Simulation summary

Task: estimate the PET-OMat-S (machine-learned potential) result for ordered Sn0.25Ge0.75 (No. 156) ((0001) in-plane biaxial strain of -0.8%).
Answer: energy relative to the unstrained cell 1.249 meV/atom and mean in-plane stress, positive in tension -0.941 GPa

Q: What does PET-OMAD-S (machine-learned potential) give for Ga4SbAs2P (P-42m) (+2% biaxial strain in the (001) plane)?
A: The energy relative to the unstrained cell is 5.355 meV/atom and the mean in-plane stress, positive in tension is 1.782 GPa.

Task: estimate the DFT (LDA) result for Ti3AlN (No. 221) (ε_[110] = +3%, uniaxial) (remark: doubtful).
Answer: energy relative to the unstrained cell 4.139 meV/atom

Q: What does BKS (force field) give for rutile-type silicon dioxide (+1.2% [001]/[100] shear strain)?
A: The energy relative to the unstrained cell is 0.943 meV/atom and the shear stress is 3.304 GPa.

Q: What does PET-OMat-S (machine-learned potential) give for MnFe2Ni9 (No. 164) ((0001) in-plane biaxial strain of +3%)?
A: The energy relative to the unstrained cell is 22.72 meV/atom and the mean in-plane stress, positive in tension is 10.20 GPa.

Task: estimate the MACE-MPA-0 (machine-learned potential) result for Ta3Ti2C5 (No. 12) (ε_[010] = +1.5%, uniaxial).
Answer: energy relative to the unstrained cell 4.610 meV/atom and uniaxial stress, positive in tension 8.958 GPa

Task: estimate the DFT-PBE result for yttrium monoaluminate (No. 167) ((0001) in-plane biaxial strain of -2%).
Answer: energy relative to the unstrained cell 12.72 meV/atom and mean in-plane stress, positive in tension -10.16 GPa

Q: What does GFN1-xTB (tight binding) give for ordered AlP0.5As0.25Sb0.25 (No. 25) (ε_[100] = +1%, uniaxial)?
A: The energy relative to the unstrained cell is 0.604 meV/atom and the uniaxial stress, positive in tension is 0.860 GPa.

Q: What does DFT-r2SCAN give for ordered Ga0.5Al0.5Sb (No. 8) (ε_[010] = -1.5%, uniaxial)?
A: The energy relative to the unstrained cell is 1.886 meV/atom and the uniaxial stress, positive in tension is -1.360 GPa.

Q: What does PET-MAD-S 1.6 (machine-learned potential) give for B2 AuZn (Pm-3m) (-2% biaxial strain in the (001) plane)?
A: The energy relative to the unstrained cell is 0.899 meV/atom and the mean in-plane stress, positive in tension is -0.408 GPa.

Q: What does GFN1-xTB (tight binding) give for In7P6As (No. 44) (ε_[001] = -0.5%, uniaxial)?
A: The energy relative to the unstrained cell is 0.093 meV/atom and the uniaxial stress, positive in tension is -0.219 GPa.

Task: estimate the DFT-PBEsol result for ordered GaAs0.75Sb0.25 (No. 8) ((001) in-plane biaxial strain of +0.5%).
Answer: energy relative to the unstrained cell 0.375 meV/atom and mean in-plane stress, positive in tension 0.591 GPa

Task: estimate the PET-OMat-S (machine-learned potential) result for Al3B5N8 (No. 8) (ε_[100] = +2%, uniaxial).
Answer: energy relative to the unstrained cell 4.431 meV/atom and uniaxial stress, positive in tension 9.256 GPa

Task: estimate the DFT-PBE result for CsAuCuCl3 (No. 40) (ε_[100] = +0.8%, uniaxial).
Answer: energy relative to the unstrained cell 0.084 meV/atom and uniaxial stress, positive in tension 0.102 GPa

Task: estimate the DFT-PBEsol result for ordered SnS0.2Se0.8 (No. 166) ((0001) in-plane biaxial strain of -1%).
Answer: energy relative to the unstrained cell 1.348 meV/atom and mean in-plane stress, positive in tension -0.809 GPa

Q: What does DFT-PBE give for ordered SnGe0.5Si1.5N4 (No. 6) (ε_[001] = -2.4%, uniaxial)?
A: The energy relative to the unstrained cell is 3.268 meV/atom and the uniaxial stress, positive in tension is -3.256 GPa.

Q: What does DFT-PBEsol give for HfSn3O8 (No. 21) ((001) in-plane biaxial strain of -1.5%)?
A: The energy relative to the unstrained cell is 3.598 meV/atom and the mean in-plane stress, positive in tension is -2.620 GPa.

Q: What does DFT-PBE give for Rb2NiTe2 (No. 71) (ε_[010] = +2%, uniaxial)?
A: The energy relative to the unstrained cell is 1.167 meV/atom and the uniaxial stress, positive in tension is 0.536 GPa.

Task: estimate the PBE+D3(BJ) result for ordered InTe0.5Se0.25S0.25 (No. 156) (ε_[11-20] = -0.5%, uniaxial).
Answer: energy relative to the unstrained cell 0.172 meV/atom and uniaxial stress, positive in tension -0.241 GPa

Task: estimate the PET-OMat-S (machine-learned potential) result for InGa4AlSb6 (No. 8) ((001) in-plane biaxial strain of -3%).
Answer: energy relative to the unstrained cell 14.55 meV/atom and mean in-plane stress, positive in tension -2.563 GPa

Q: What does DFT-PBEsol give for In6Se7 (P21/m) (+2.4% biaxial strain in the (001) plane)?
A: The energy relative to the unstrained cell is 6.286 meV/atom and the mean in-plane stress, positive in tension is 1.609 GPa.

Q: What does SevenNet-0 (machine-learned potential) give for Pt3NiGe2Si2 (No. 6) ((010) in-plane biaxial strain of -0.8%)?
A: The energy relative to the unstrained cell is 0.546 meV/atom and the mean in-plane stress, positive in tension is -0.700 GPa.

Q: What does vdW-DF-cx give for Ge2OF2 (No. 12) (-1.5% biaxial strain in (001), no Poisson relaxation)?
A: The energy relative to the unstrained cell is 1.037 meV/atom and the mean in-plane stress, positive in tension is -0.782 GPa.

Q: What does DFT-PBE give for Fe4CoPt3 (No. 139) ((001) in-plane biaxial strain of -1.2%) (remark: doubtful)?
A: The energy relative to the unstrained cell is 3.117 meV/atom.

Task: estimate the PET-OMAD-S (machine-learned potential) result for ordered AgGa0.5Al0.5S2 (No. 82) ((001) in-plane biaxial strain of +1.6%).
Answer: energy relative to the unstrained cell 1.994 meV/atom and mean in-plane stress, positive in tension 0.854 GPa

Q: What does PET-MAD-S 1.6 (machine-learned potential) give for CoZnAsBr (No. 160) ((0001) in-plane biaxial strain of -1.2%)?
A: The energy relative to the unstrained cell is 1.533 meV/atom and the mean in-plane stress, positive in tension is -1.005 GPa.

Q: What does PET-OMat-S (machine-learned potential) give for TaVMoSi6 (No. 3) (+2.4% biaxial strain in (001), no Poisson relaxation)?
A: The energy relative to the unstrained cell is 22.73 meV/atom and the mean in-plane stress, positive in tension is 10.46 GPa.

Task: estimate the MACE-MPA-0 (machine-learned potential) result for Zr2Mo2InTe8 (No. 44) ((001) in-plane biaxial strain of -0.5%).
Answer: energy relative to the unstrained cell 0.335 meV/atom and mean in-plane stress, positive in tension -0.379 GPa

Q: What does DFT-PBE give for LiMg2 (No. 194) (ε_[0001] = -1%, uniaxial)?
A: The energy relative to the unstrained cell is 0.515 meV/atom and the uniaxial stress, positive in tension is -0.606 GPa.

Q: What does DFT-PBEsol give for NbW2Ge3Si3 (No. 107) ((100) in-plane biaxial strain of +2%) (remark: doubtful)?
A: The energy relative to the unstrained cell is 11.69 meV/atom.

Task: estimate the MACE-MPA-0 (machine-learned potential) result for Cu3Sn (No. 194) (ε_[1-100] = +1.5%, uniaxial).
Answer: energy relative to the unstrained cell 0.775 meV/atom and uniaxial stress, positive in tension 1.125 GPa

Task: estimate the DFT-PBEsol result for SnGeSi4 (No. 2) (ε_[010] = -0.5%, uniaxial).
Answer: energy relative to the unstrained cell 0.235 meV/atom and uniaxial stress, positive in tension -0.662 GPa